Calculated properties

[optB86b-vdW] Ag4Ge2S4TeSe (space group Cm) (remark: doubtful: it includes the strain energy of another functional's geometry): formation energy from the elements = -0.20 eV atom⁻¹